Crystal; Symmetry; Case; Theory; Average volume per atom [Å³ per atom]
La₄Te₂Se₂H₃F; Cm, no. 8; -; HSE06; 22
zinc-blende Si₀.₅Ge₀.₅; -; +1.2% biaxial strain in the (110) plane; Tersoff (force field); 22
Ag2Al2SSe3; C2; +3.6% uniaxial strain along [100]; r2SCAN; 24
W₅TaAl₂; P4̄m2, no. 115; -; PBEsol; 15
HfZrPb; P4/nmm, no. 129; -; BEEF-vdW; 24
HfZrTiSe₆; P312, no. 149; -; HSE06+D3(BJ); 23
CaScSe₂; P4/mmm, no. 123; -; revTPSS; 23
Cs₃AuCl₂; I4/mmm, no. 139; -; rev-vdW-DF2; 44